Compound  Symmetry  Functional  Bulk modulus [GPa]
AgAuN4Te2  P-1  rVV10  10